Computed values

crystal, system, method, remark, result
V_N–2H complex near the Al₂O₃/Al₀.₂₅Ga₀.₇₅N(0001) interface, "1.5 Å inside Al₀.₂₅Ga₀.₇₅N from interface 1, Al₂O₃/Al₀.₂₅Ga₀.₇₅N on the (0001) Ga face", HISS, one site in one model; a metastable level in HSE06; its depth differs with its charge; the same calculation in HSE06 missed its lab check, Fermi level position above the Al₀.₂₅Ga₀.₇₅N VBM where the stable charge state changes between +3 and +2 3.16 eV; Fermi level position above the Al₀.₂₅Ga₀.₇₅N VBM where the stable charge state changes between +2 and +1 2.07 eV
"Ga vacancy near the Si₃N₄/Al₀.₂₅Ga₀.₇₅N interface, polar faces", "3.2 Å from interface 1 on the Al₀.₂₅Ga₀.₇₅N side, metal-face Al₀.₂₅Ga₀.₇₅N(0001) in contact with Si₃N₄", DFT-r2SCAN, one site in one model; a metastable level in HSE06; the defect moves or rebonds away from this site; includes a wider rearrangement of the stack; the same calculation in HSE06 missed its lab check, Fermi level position above the Al₀.₂₅Ga₀.₇₅N VBM where the stable charge state changes between +3 and +2 0.51 eV